{"compound": "(100)-oriented Rh3YP surface", "space_group": "I4mm, no. 107", "system": "d_slab = 7.9 Å", "method": "r²SCAN", "surface energy per unit area [J/m2]": 1.79}
{"compound": "(010)-oriented TaSrBa2O6 surface", "space_group": "C2/m, no. 12", "system": "d_slab = 6.0 Å", "method": "HISS", "work function φ [eV]": 5.69}